DFT results

Task: estimate the r2SCAN result for ZrCoB4 (space group Cmmm).
Answer: D_calc 6.13 g cm⁻³, formation energy with respect to competing phases -10 meV atom⁻¹, E_coh per atom 6.50 eV per atom and density of states at the Fermi level 0.32 per eV per atom

Task: estimate the PBE result for Heusler Co2MnSi (space group Fm-3m, No. 225).
Answer: D_calc 7.49 g cm⁻³, E_coh per atom 5.06 eV per atom and density of states at the Fermi level 0.31 per eV per atom

Q: What does r2SCAN give for LiB2C2 (space group Pbcn, No. 60)?
A: The D_calc is 1.92 g cm⁻³, the formation energy with respect to competing phases is 227 meV atom⁻¹, the E_coh per atom is 5.91 eV per atom and the density of states at the Fermi level is 0.26 per eV per atom.

Q: What does r2SCAN give for YMn2P2 (space group I4/mmm, No. 139)?
A: The D_calc is 5.38 g cm⁻³, the E_coh per atom is 4.40 eV per atom and the density of states at the Fermi level is 0.537 per eV per atom.

Q: What does r2SCAN+rVV10 give for PdCl2 (space group R-3m)?
A: The D_calc is 4.50 g cm⁻³, the formation energy with respect to competing phases is 68 meV atom⁻¹ and the E_coh per atom is 3.00 eV per atom.
In experiments on PdCl2 (phase not stated), the density is 4 g/cm³ (291 K) and the cohesive energy is 2.83 eV per atom (heats of formation).

Q: What does r2SCAN give for BeF2 (space group I213, No. 199)?
A: The D_calc is 1.81 g cm⁻³, the formation energy with respect to competing phases is 70 meV atom⁻¹ and the E_coh per atom is 5.29 eV per atom.
In experiments on BeF2 (amorphous, glass), the density is 1.99 g/cm³. In experiments on BeF2 (β-cristobalite, Fd-3m), the cohesive energy is 359.4 kcal/mol.

Task: estimate the r2SCAN result for Mn4FeSb4 (space group P63/mmc, No. 194).
Answer: D_calc 7.21 g cm⁻³, formation energy with respect to competing phases 83 meV atom⁻¹, E_coh per atom 3.21 eV per atom and density of states at the Fermi level 0.44 per eV per atom

Task: estimate the r2SCAN result for BaSb (space group C2/m, No. 12).
Answer: D_calc 5.33 g cm⁻³, formation energy with respect to competing phases 55 meV atom⁻¹, E_coh per atom 3.47 eV per atom and density of states at the Fermi level 0.07 per eV per atom

Q: What does r2SCAN give for NbMo2B6 (space group P6/mmm, No. 191)?
A: The D_calc is 7.25 g cm⁻³, the formation energy with respect to competing phases is 115 meV atom⁻¹, the E_coh per atom is 6.53 eV per atom and the density of states at the Fermi level is 0.42 per eV per atom.

Task: estimate the r2SCAN result for Li2MnN2 (space group I-42d).
Answer: D_calc 3.18 g cm⁻³, E_coh per atom 3.78 eV per atom and density of states at the Fermi level 0.245 per eV per atom

Q: What does r2SCAN give for TlTaO3 (space group Fd-3m)?
A: The D_calc is 9.50 g cm⁻³, the formation energy with respect to competing phases is -56 meV atom⁻¹ and the E_coh per atom is 6.19 eV per atom.

Task: estimate the r2SCAN result for BaSrHf2O6 (space group Pmc21, No. 26).
Answer: D_calc 7.95 g cm⁻³, formation energy with respect to competing phases 11 meV atom⁻¹ and E_coh per atom 7.00 eV per atom

Q: What does r2SCAN give for Co3O4 (space group P63mc)?
A: The D_calc is 6.18 g cm⁻³, the formation energy with respect to competing phases is 117 meV atom⁻¹ and the E_coh per atom is 4.90 eV per atom.
Measurements on Co3O4 (Fd-3m) find a cohesive energy of 3162 kJ/mol, or 4.682 eV per atom (298.15 K, atomisation enthalpy at 298 K). Measurements on Co3O4 (spinel, Fd-3m) find a density of 6.07 g/cm³.

Q: What does r2SCAN give for NaPF6 (space group Cmc21, No. 36)?
A: The D_calc is 2.84 g cm⁻³, the formation energy with respect to competing phases is 21 meV atom⁻¹ and the E_coh per atom is 4.16 eV per atom.
Measurements on NaPF6 (cubic, Fm-3m) find a density of 2.505 g/cm³.

Task: estimate the r2SCAN result for W5CoC6 (space group P-62m, No. 189).
Answer: D_calc 14.31 g cm⁻³, formation energy with respect to competing phases 239 meV atom⁻¹, E_coh per atom 7.43 eV per atom and density of states at the Fermi level 0.33 per eV per atom

Q: What does r2SCAN give for Hf2N2S (space group P-3m1)?
A: The D_calc is 9.73 g cm⁻³, the formation energy with respect to competing phases is 15 meV atom⁻¹ and the E_coh per atom is 7.03 eV per atom.